monoclinic IrZnBa$_3$O$_6$ in C2/c, No. 15, at 300 K by r²SCAN => third-order anharmonic force in classically sampled thermal configurations as a percent of the harmonic force 17, percentage of the inverse lifetime of heat-carrying phonons due to four-phonon collisions 15, off-diagonal contribution to lattice thermal conductivity in percent 16
rhombohedral TaCu$_3$TeSe$_3$ in R3m, No. 160, at 600 K by r²SCAN => third-order anharmonic force in classically sampled thermal configurations as a percent of the harmonic force 28, percentage of the inverse lifetime of heat-carrying phonons due to four-phonon collisions 13, off-diagonal contribution to lattice thermal conductivity in percent 4
FeSi-type RuGe, at 600 K by r²SCAN => third-order anharmonic force in classically sampled thermal configurations as a percent of the harmonic force 20, percentage of the inverse lifetime of heat-carrying phonons due to four-phonon collisions 9, off-diagonal contribution to lattice thermal conductivity in percent 5
In4Sb3As in P-43m, at 600 K by r2SCAN+rVV10 => third-order anharmonic force in classically sampled thermal configurations as a percent of the harmonic force 26, percentage of the inverse lifetime of heat-carrying phonons due to four-phonon collisions 33, off-diagonal contribution to lattice thermal conductivity in percent 3